First-principles data

Task: estimate the r²SCAN result for MgWN2 in P63/mmc.
Answer: crystallographic density D_x 10.13 g/cm3, ΔE vs. competing phases -198 meV per atom and cohesive energy 5.89 eV per atom

Task: estimate the r²SCAN result for TcMoC2 in R-3m.
Answer: enthalpy of formation 0.15 eV per atom